Simulation summary

Crystal & Symmetry & Functional & Remark & Net moment [μB per atom] \\
\hline
FeAg3 & Pm-3m & PBEsol & not the ground state & 0.75 \\